AlF$_{3}$ (aluminium trifluoride), PKA on the Al sublattice, α-AlF$_{3}$, CN = 6 (F), 176 atoms, 0 K, knock-on along the Miller–Bravais direction [0.3 0.7 -1 0.59], 9° from the closest bond, miss distance 0.3 Å to the F atom 1.8 Å in front, one MD run with 67.5 eV PKA energy / DFT-r2SCAN (remark: not checked against measurements) / trajectory's peak potential energy above that of the defect-free crystal 46.66 eV
InGaZnO$_{4}$ (indium gallium zinc oxide), PKA on the O sublattice, layered, Ga/Zn-ordered, axes b < a < c, PKA bonded to 2 Ga and 2 Zn, 182-atom supercell, 0 K, recoil along [-0.03 -1 -0.16], 44° from the closest bond direction, impact parameter 0.7 Å to the Ga atom 3.9 Å ahead, single trajectory, recoil energy 17.2 eV / r2SCAN molecular dynamics (remark: may be off, as a trajectory didn't conserve energy well; may depend on the k-points and the cell's size) / potential energy relative to the perfect crystal at 313.71 fs 10.30 eV / potential energy relative to the perfect crystal at 467.46 fs 9.49 eV
Si$_{2}$N$_{2}$O (disilicon dinitride oxide), PKA on the N sublattice, sinoite phase, lattice parameters c < b < a, knock-on atom bound to 3 Si, supercell of 200 atoms at 0 K, launched with 15.7 eV roughly 3° off the stretching direction of one of its bonds, 60° from head-on toward a bonded neighbour, 14° from the c axis, N atom 2.5 Å ahead and 1.1 Å off the launch line, single run / r2SCAN molecular dynamics / potential energy relative to the perfect crystal at 2.29 fs 1.57 eV / potential energy relative to the perfect crystal at 3.83 fs 3.38 eV / potential energy relative to the perfect crystal at 5.42 fs 5.15 eV / potential energy relative to the perfect crystal at 8.02 fs 7.35 eV / potential energy relative to the perfect crystal at 12.06 fs 9.89 eV / potential energy relative to the perfect crystal at 17.18 fs 11.49 eV
SiO$_{2}$ (silicon(IV) oxide), PKA on the Si sublattice, alpha-quartz phase, 4 bonds to oxygen, simulation cell of 180 atoms at 0 K, initial velocity roughly 3° from [0001] and 42° from head-on to a bonded neighbour, O atom 4.3 Å forward along that line and 0.9 Å off it, one run with recoil energy 46.9 eV / PBEsol on r2SCAN geometries (remark: not checked against measurements) / trajectory's peak potential energy above that of the defect-free crystal 32.78 eV